HSE06 predicts that Ca2AgGaTe4 (I-42m, No. 121) has a theoretical least direct gap of 2.23 eV.
HSE06 predicts that AgCdGaTe3 (Cm, No. 8) has a theoretical least direct gap of 0.75 eV.